Crystal & Space group & System & Theory & Remark & Result & observed \\
\hline
CdI2-type calcium iodide & - & two-dimensional structure, 2-layer & HSE06+D3 & - & theoretical bandgap energy 5.00 eV & bulk CaI2 (P-3m1): band gap 6.0 eV \\
SnNb$_{2}$ (001) surface & I4/mmm & 13.6 Å thick film & DFT-HSE06 & - & electron work function 3.64 eV & - \\
zinc blende aluminum phosphide & - & tungsten replacing aluminum ($\mathrm{W_{Al}}$), substitution level 1/27 & r²SCAN+D3(BJ)-ATM & doubtful: the moment doesn't fit the electron count, so bands are partly filled on this k-mesh & total spin moment m$_{s}$ of the cell 2.75 μ_B; maximum spin magnetic moment on a single atom 1.409 μ_B & - \\
Ni$_{4}$MgP$_{2}$ & P4$_{2}$/mnm & aluminum replacing magnesium ($\mathrm{Al_{Mg}}$), substitution level 1/4 & DFT-r2SCAN & - & ΔE$_{sub}$ 1.33 eV & - \\
wurtzite-stannite copper cadmium tin sulfide & - & phosphorus replacing sulfur ($\mathrm{P_{S}}$) (site 1 of 3), substitution level 1/16 & SG4 & doubtful: it includes the strain energy of another functional's geometry & ΔE$_{sub}$ 1.16 eV & - \\
SnRu$_{2}$Zr & Fm-3m & indium replacing tin ($\mathrm{In_{Sn}}$), substitution level 1/8 & DFT-PBEsol & - & ΔE$_{sub}$ 0.63 eV & - \\
ordered K0.5Na0.5C & Pnma, orthorhombic & substitutional Rb impurity at the K site, site fraction 1/8 & DFT-PBEsol & - & theoretical width of the largest electronic gap close to E$_{F}$ 3.895 eV; theoretical E$_{LUMO}$ − E$_{HOMO}$ 3.895 eV & - \\
MoTiC$_{2}$ & R-3m & lead replacing molybdenum ($\mathrm{Pb_{Mo}}$), substitution level 1/7 & rMS-RPBEl & - & DOS within ~0.4 eV of E$_{F}$ 0.323 states/eV per atom & - \\
TaW3S4Se4 & Cm & - & r²SCAN+D3(BJ) & - & lattice constant a 25.32 Å; b-axis lattice constant 3.276 Å; c-axis lattice parameter 5.667 Å; conventional unit cell angle β 95.18 ° & - \\
ordered In$_{0.5}$Ga$_{0.25}$Al$_{0.25}$N & Amm2 & neutral nitrogen vacancy ($\mathrm{V_{N}}$) (next to 2 Ga and 2 In), supercell size: 32 atoms & DFT-HSE06 & - & theoretical width of the largest electronic gap close to E$_{F}$ 2.211 eV; theoretical E$_{LUMO}$ − E$_{HOMO}$ 0.000 eV & - \\
TaRu3 & P63/mmc & (0001) surface, 8.7 Å film & DFT-HSE06 & - & electron work function 4.50 eV & - \\
anti-rutile dititanium nitride & - & cadmium replacing titanium ($\mathrm{Cd_{Ti}}$), substitution level 1/16 & DFT-HSE06 & - & ΔE$_{sub}$ 4.36 eV & - \\
ordered Ga$_{0.125}$Al$_{0.875}$Sb$_{0.875}$As$_{0.125}$ & Pmm2 & - & DFT-HSE06 & - & formation energy per atom -0.30 eV atom⁻¹ & - \\
Au$_{2}$AgGe & Cmcm & - & DFT-PBEsol & - & formation energy per atom 0.03 eV atom⁻¹ & - \\
Sn$_{4}$Si$_{4}$C$_{3}$Ge$_{5}$ & P1 & bismuth replacing germanium ($\mathrm{Bi_{Ge}}$) (site 1 of 5), substitution level 1/10 & OFR2 & doubtful: it includes the strain energy of another functional's geometry & ΔE$_{sub}$ 1.57 eV & - \\
Ag2HgGeTe4 & I-4 & Cd substituting for Hg, 1 in 4 & DFT-r2SCAN & - & ΔE$_{sub}$ -0.69 eV & - \\
ordered Hg$_{0.2}$Zn$_{0.8}$Se$_{0.2}$Te$_{0.8}$ (11-20) surface & R3m & 6.4 Å thick film & DFT-PBEsol & - & E$_{surf}$ 0.28 J m-2 & - \\
L21 AlCo$_{2}$Nb & - & zirconium replacing niobium ($\mathrm{Zr_{Nb}}$), substitution level 1/8 & DFT-r2SCAN & - & ΔE$_{sub}$ -0.17 eV & - \\
In$_{4}$AgY$_{5}$ & P4/mmm & - & r²SCAN+SOC & - & DOS within ~0.2 eV of E$_{F}$ 0.608 states/eV per atom & - \\
Ti$_{4}$N$_{5}$ & I4/m & - & PET-OMAD-S (machine-learned potential) & - & formation energy per atom -1.70 eV atom⁻¹ & - \\
TiSe (titanium monoselenide) & Pnma & (110) slab, 6.0 Å thick film & DFT (LDA) & - & DOS within ~0.2 eV of E$_{F}$ 0.839 states/eV per atom & - \\
AgCsCl$_{2}$ (100) surface & P4/nmm & 5.0 Å thick film & HSEsol & doubtful: it includes the strain energy of another functional's geometry & E$_{surf}$ 0.17 J m-2 & - \\
ordered InP$_{0.75}$As$_{0.25}$ & Pmm2 & neutral indium vacancy ($\mathrm{V_{In}}$) (next to 4 P), 32-atom supercell, referenced to the pure elements & DFT-r2SCAN & - & formation energy E$_{f}$ 4.75 eV & - \\
Cd$_{3}$Gd & P6$_{3}$/mmc & - & DFT-PBEsol & - & net spin moment 1.81 μ_B/atom & - \\